Simulation summary

Compound, Symmetry, Theory, Remark, Alloy formation enthalpy from the C2/m parent compounds LuAg₅ and LuLi₅ [meV/atom]
Lu-Li-Ag compound LuLi₃Ag₂, C2/m, AM05, doubtful: it includes the strain energy of another functional's geometry, -75.90
Lu-Li-Ag compound LuLi₄Ag, P6/mmm, SOGGA, doubtful: the cell and its end members may not have kept one structure, -31.96